The neutral point defect V_Bi (site 3 of 3) in Ca2Mg4AsBi3 [P3m1] (30-atom supercell) was studied in PBEsol (remark: doubtful), where its net spin magnetic moment per cell equals 0.499 μ_B and its maximum local spin moment equals 0.015 μ_B.
Within PBE, the point defect Tl_Cd in LiCdPO4 [C2] (doped at 1 in 5, biaxially strained by +1.6% in the (110) plane) is found to have a net spin magnetic moment per cell of 1 μ_B and a maximum local spin moment of 0.294 μ_B.